DFT results

* hydroxylated monoclinic HfO2(001), with 7.6 bridging OH per nm², reaction O-H* + Sn(NMe2)4 → O-Sn(NMe2)3* + HNMe2 (first ligand exchange), 1.06 nm² cell: HSE06-D3(BJ)//r2SCAN+rVV10 (remark: r2SCAN+rVV10 missed its lab check on barriers; a barrierless path may exist; crowded by its periodic images) transition-state energy relative to the adsorbed state 0.04 eV, apparent barrier referenced to separated reactants -2.09 eV, backward barrier from the adsorbed products 0.15 eV
* gas-phase reaction Ti(C5Me5)Br3 → Ti(C5Me5)Br2 + Br: a collision-limit estimate on ωB97M(2)//PBE0-D3(BJ) (remark: not checked against measurements; the functionals disagree widely) upper-bound log10 k(p→∞) at 200 °C, with k in s⁻¹ -18.3, upper-bound log10 k(p→∞) at 300 °C, with k in s⁻¹ -12.1, upper-bound log10 k(p→∞) at 400 °C, with k in s⁻¹ -7.8
* an O vacancy near the interface of GeO2 on Ge(001), 0.6 Å into the amorphous GeO2 from interface 1, total charge +1, reaction: among the atoms of Ge-H-Ge, a step that breaks Ge-H and forms Ge-Ge and O-H: HSE06 (remark: one path at one site in one model; a more direct path may be much lower; an end point may not be fully relaxed; may include a change elsewhere in the stack; more than one step, with one saddle converged; the path dips below its end; the products have a lower arrangement; not checked against measurements) back-reaction barrier, Eb,rev 1.10 eV
* amorphous In-Ga-Zn oxide (In:Ga:Zn = 3:1:2), In atom (bonded to 5 O; 2.65 Å from the defect) at an O vacancy (charge +2; the missing O was bonded to 3 In and 1 Zn; nearest metals Zn at 1.9 Å, In at 1.9 Å, In at 2.6 Å, In at 2.9 Å and In at 3.0 Å): r2SCAN (remark: such values missed their lab check, which had only other elements; a learned potential made the glass) ¹¹⁵In quadrupolar coupling constant C_Q 373 MHz, electric field gradient asymmetry parameter 0.64
* pristine W(110), (cyclopentadienyl)tris(dimethylamido)hafnium adsorbed on a full inhibitor layer of trichloro(propyl)silane (bound by Si(nPr)Cl3 → SiC3H7* + 3 Cl*; 1.3 per nm²), slab cell with a surface area of 1.48 nm²: transition-state theory on r2SCAN+rVV10 (remark: not checked against measurements; the inhibitors move aside, over an unknown barrier; with estimated vibrations) log10 k_des (k_des in s⁻¹) for desorption of the intact molecule at 150 °C 11.0
* an O vacancy with added N near the interface of amorphous HfO2 on amorphous In2O3, 1.3 Å into the amorphous In2O3 from interface 1: HSE06 (remark: one site in one model) net spin moment of the cell at charge 0 1 μ_B, shortest interatomic distance from the N atom to a bonded neighbour, In, charge state 0 2.125 Å, IAO atomic charge of N for the defect in charge state 0 -0.68 e, largest atomic Hirshfeld spin population, on N, charge state 0 0.80 μ_B
* additional H2O unit in noncrystalline InGaZnO4 (present as the molecule or as two hydroxyl species), mean over sites beside voids, Fermi level at the conduction band minimum, against water vapour: HISS (remark: a learned potential made the glass; not checked against measurements, and a related check on crystals missed; without dispersion) formation energy (charge 0, as two hydroxyls) -0.98 eV, formation energy (charge 0, as a whole molecule) -0.58 eV
* perovskite CaTiO3 with 2 Ti replaced by Hf in a supercell of 8 formula units, P21, one SQS, σij = 0, pseudocubic frame with a ≤ b ≤ c: LDA (remark: the same calculation in PBEsol on the r2SCAN+rVV10 structure missed its lab check) high-frequency dielectric constant along a 5.76, electronic dielectric constant ε∞ along b 5.64, high-frequency dielectric constant along c 5.71
* non-crystalline In-Ga oxide of metal composition In:Ga = 1:2, 48 Ga atoms, pristine, quenched model 1: r2SCAN (remark: not checked against measurements; a learned potential made the glass) standard deviation of the initial-state Ga 1s core-level shift across atoms 0.23 eV, minimum initial-state ΔBE(Ga 1s) referenced to the average BE -0.67 eV, highest initial-state Ga 1s binding energy minus the mean for the same atoms 0.44 eV
* formation of Ta(SiCl3)Cl4 from TaCl5 and SiCl2 via gas-phase insertion: ωB97X-D3(BJ) entropy change of the reaction at 298 K and 1 bar -171.2 J/(mol K), ΔZPVE from reactants to products 6.4 kJ mol⁻¹
* O(2×1)/Mo(110) with threefold-hollow adsorption at θ_O = 0.5, O atom (in C8H8O2Ru; bonded to C, and to 2 Mo of the surface) of reacted tricarbonyl(1,3-cyclohexadiene)ruthenium (split into C8H8O2Ru (on Mo and O) and CO (on Mo)), adsorption density 0.89 nm⁻²: r2SCAN+rVV10 (remark: other products may be lower) length of the O–C bond 1.25 Å, shortest O–Mo_surf bond distance 2.35 Å, maximum O–Mo bond distance to the substrate 2.36 Å, height z (z = 0 at the top heavy atom of the adsorbate-free surface) 0.9 Å
* cyclo[SiSiSi]* on Rh(111): rev-vdW-DF2 (remark: an adsorbate's atoms are at most weakly bonded to each other) d_min(Si–Rh), adsorbate Si to surface Rh 2.32 Å, longest Si-Si bond length in the adsorbate 2.82 Å
* amorphous SiOCN containing 11 atomic percent hydrogen (modeled as Si40O40N18C10H14), reaction Si-N + HF → Si-F + H-N of one molecule with one Si-N bond, at one 1.73 Å bond chosen for a low-energy saddle point, where the attacked Si has 2 O, 1 N and 1 C neighbours and the leaving N has 3 Si, its other bonds lying at 107° and 135° to this one: transition-state theory on r2SCAN+rVV10 (remark: not checked against measurements; the glass is a bond-switching model; may be several orders of magnitude too high; the highest of 2 saddles; rough, as the saddle's unstable mode wasn't resolved; the attacked bond doesn't fully break; no tunnelling or back reaction) log10(k/s⁻¹) at 25 °C, with the molecule already next to the bond 0.1, log10(r/s⁻¹) for the per-bond rate r at 25 °C and an equilibrium gas pressure of 1 bar 0.1
* trigonal Pt2Al3 (space group P-3m1), Pt vacancy (V_Pt): RPBE + transition-state theory with r2SCAN vibrations (remark: the same calculation in r2SCAN missed its lab check on diffusion in compounds; a lower path may exist) log10(D_defect,c / cm² s⁻¹) at 300 °C -24.6
* perovskite superlattice with SrTiO3 and CaHfO3 layered parallel to the (111) plane, 3 and 1 cation planes in turn, stress-free, space group R3, pseudocubic axes a ≤ b ≤ c, single domain at 0 K and fixed strain: PBEsol (remark: the same calculation in r2SCAN+rVV10 missed its lab check; the cell is polar, so this may be a frozen ferroelectric's response; omits the quantum motion that keeps real SrTiO3 non-polar) lowest principal static k-value 63.4, intermediate principal component of the diagonalized static dielectric tensor 73.1, largest eigenvalue of the static dielectric tensor 73.6
* CH2CCH2* dissociation into CH2C* and CH2* on Cu(111): harmonic transition-state theory on RPBE//rev-vdW-DF2 log10(k_rev/s⁻¹) at 300 °C, per site at unit coverages 9.7, log10 of the reactive uptake coefficient per gas-surface collision at T = 300 °C -18.1
* a-Ga2O3, Ga atom (neighbours O at 1.83, 1.86 and 1.91 Å; nearest metal Ga at 3.06 Å; 1.82 Å from the defect) with the most spin in its sphere at an O vacancy (charge +1; the missing O was bonded to 3 Ga; nearest metals Ga at 1.8 Å, Ga at 2.1 Å, Ga at 3.0 Å, Ga at 3.2 Å and Ga at 3.3 Å): r2SCAN (remark: a learned potential made the glass; this form is never the stable one in HSE06) s-projected atomic spin population (PAW sphere) 0.173 electrons, on-site p spin magnetisation within the PAW radius 0.140 electrons, on-site d spin population (PAW sphere) -0.002 electrons
* amorphous oxide with a metal composition of In:Ga:Zn = 2:1:1, O atom (bonded to 2 In and 1 Ga; to 2 In and 2 Ga without the defect; 3.31 Å from the defect) at an O vacancy holding one H (charge -1; as H on metal; the missing O was bonded to 1 In, 1 Ga and 1 Zn; nearest metals Zn at 1.9 Å, In at 2.2 Å, Ga at 2.4 Å, Ga at 3.0 Å and Ga at 3.4 Å): r2SCAN (remark: not checked against measurements; a learned potential made the glass; metals trap two of the electrons, and in HSE06 such forms are almost never as stable as charge +1; includes a lasting rearrangement of the glass; without the cell's charged background, about 0.2 eV higher per unit of positive charge; with the core hole its sign may differ) initial-state O 1s core-level shift (CLS) from the mean O binding energy in the defect-free film -0.26 eV, ΔEB(O 1s, initial state) with respect to the same site in the defect-free cell -0.15 eV
* orthorhombic Mo2C (dimolybdenum carbide) (space group Pbcn), neutral C vacancy (V_C), Δμ_C = 0 relative to the pure element: PBEsol on rescaled r2SCAN geometries (remark: not checked against measurements) formation energy 1.08 eV
* perovskite superlattice with SrTiO3 and BaTiO3 layered parallel to the (111) plane, 1/1 cation-plane stacking, zero stress, R3m symmetry: r2SCAN+rVV10 (remark: not checked against measurements) Ba-site ECoN 11.9, maximum displacement d_max of Ba from its ideal site 0.07 Å, mean Ti–X distance (X = bonded atom) 1.956 Å, d_min of Ti bonds 1.894 Å, Ti-site ECoN 5.6, maximum displacement d_max of Ti from its ideal site 0.13 Å
* monoclinic ZrO2, space group P21/c, doped with dysprosium (6.25% of cation sites) and containing 1.56% compensating oxygen vacancies, 0 GPa, Zr30Dy2O63 quasirandom supercell, single configuration: HSE06 (remark: not checked against measurements; 4f levels left out) computed electronic band gap (counting any defect levels) 5.24 eV
* gas-phase dissociative ionization e⁻ + Rh(NH2)(chd) → Rh(chd)⁺ + NH2 + 2 e⁻, chd: 1,3-cyclohexadiene: r2SCAN-D4//ωB97X-D3(BJ) (remark: not checked against measurements) thermochemical threshold Eth(0 K) 9.38 eV
* amorphous SiO2 with 4.1 OH/nm², reaction O-H* + Ru(PhEt)(Et-chd) → O-Ru(PhEt)(Et-chd·H)* (Ru(PhEt)(Et-chd) = (1-ethyl-1,4-cyclohexadiene)(ethylbenzene)ruthenium) at a full inhibitor layer of (dimethylamino)trimethylsilane (bound by SiMe3(NMe2) + H* → SiC3H9* + C2H7N; 2.8 per nm²), slab cell with a surface area of 1.45 nm²: r2SCAN+rVV10 (remark: a spectator ligand has slipped on or left its metal; an unconfirmed saddle; one patch of a glass that a learned potential made; the slab has a lower form) H–C distance of the forming or breaking bond in the activated complex 1.42 Å, Ru–O distance of the forming or breaking bond in the activated complex 2.34 Å, O–H distance of the forming or breaking bond in the activated complex 1.28 Å, Ru–C distance of the forming or breaking bond in the activated complex 2.24 Å
* gaseous GeCl2(OH)2⁻, doublet, anion of: dichlorodihydroxygermane: ωB97X-D3(BJ) zero-point energy correction 0.813 eV, min. harmonic vib. freq. 92 cm⁻¹, highest harmonic frequency 3862 cm⁻¹
* tetragonal (P42/nmc) Hf0.5Zr0.5O2 doped with 6.25 at.% Ge (cation basis), epitaxially strained to the (111) plane of the polar phase at +3% biaxial strain, in its own lowest-energy orientation, single Hf15Zr15Ge2O64 SQS: r2SCAN+rVV10 (remark: the tetragonal cell is distorted, and is tetragonal only on average) effective coordination of O atoms 3.0, average length of bonds to O 2.098 Å
* MnP-type iridium monosilicide, structure optimized with r2SCAN, axes chosen so that c > a > b: r2SCAN+SOC (remark: the lattice has imaginary phonons at 295 K in one or more functionals) ρ₀λ product along a (constant mean free path approximation) 66.5 ×10⁻¹⁶ Ω m², product of bulk resistivity and electron mean free path for current along b, with constant mean free path 8.34 ×10⁻¹⁶ Ω m², ρ₀λ product along c (constant mean free path approximation) 26.4 ×10⁻¹⁶ Ω m², resistivity times electron mean free path (same λ for all states, from the directional mean of the conductivity) 17.3 ×10⁻¹⁶ Ω m²
* adsorbate-free TiN(100), ordered monolayer of the thiol C11H24OS (R-SH → RS* + ½ H2, R = 11-hydroxyundecyl): BEEF-vdW on rev-vdW-DF2 geometries (remark: not checked against measurements; a small difference, which magnifies errors) reaction energy per additional molecule as coverage goes from 3.20 to 3.74 nm⁻² (negative if favourable) -0.1 eV, reaction energy per additional molecule as coverage goes from 3.74 to 4.48 nm⁻² (negative if favourable) -2.8 eV
* interstitially incorporated O2 molecule in amorphous indium-gallium oxide (In:Ga molar ratio of 2:1), at a site beside a void where it rests at charge 0 as a triplet O2 molecule, with O bonded to Ga at 2.33 Å, and O bonded to In at 2.41 Å, Fermi level at the conduction band minimum, against O2 gas: HISS (remark: a learned potential made the glass; not checked against measurements, and a related check on crystals missed; without dispersion; one site in one model; includes a lasting rearrangement of the glass) ΔEf (charge -2) -0.49 eV
* tetragonal (P42/nmc) ZrO2 with Sn on 37.5% of the cation sites, stress-free, one quasi-random Zr20Sn12O64 cell: PBEsol (remark: the same calculation in r2SCAN+rVV10 missed its lab check; functionals disagree widely) εr^S (static, mean) 53.2, ε_min^S (static, smallest principal value) 17.5, intermediate principal value of the clamped static dielectric tensor 57.2, highest principal static relative permittivity at constant strain 84.7
* wurtzite AlN with 25% Yb on the cation sublattice, zero pressure, one Al36Yb12N48 SQS, single-domain state: r2SCAN+rVV10 clamped-ion term e33^(0) -0.48 C m⁻², e33, ionic part 2.50 C m⁻², clamped-ion elastic stiffness C33 391 GPa
* alpha-silicon nitride, As interstitial (As_i): HSE06 (remark: a lower state may be missing; a charge may not be stable; the host's gap may be too narrow; this method missed its lab check) charge-state transition level (-/2-) referenced to the VBM 4.94 eV, charge-state transition level (-/2-) under the CBM 1.19 eV, charge-state transition level (2-/3-) referenced to the VBM 5.06 eV, charge-state transition level (2-/3-) under the CBM 1.07 eV
* zinc-blende AlAs (space group F-43m), Ge on Al's site, charge +1, no free-carrier scattering: r2SCAN + T-matrix and Boltzmann transport (remark: this method missed its lab check on dopants that give free carriers; the defect's scattering is probably a little low) lattice thermal conductivity at 300 K for a defect concentration of 1 × 10¹⁷ cm⁻³ 100 W m⁻¹ K⁻¹, phononic thermal conductivity at 300 K with 1 × 10¹⁸ defects per cubic centimeter 99.5 W m⁻¹ K⁻¹, κL at 300 K with 1 × 10¹⁹ defects/cm³ 91.9 W m⁻¹ K⁻¹, lattice thermal conductivity at 300 K for a defect concentration of 1 × 10²⁰ cm⁻³ 59.5 W m⁻¹ K⁻¹, κL at 300 K with 1 × 10²¹ defects/cm³ 24.4 W m⁻¹ K⁻¹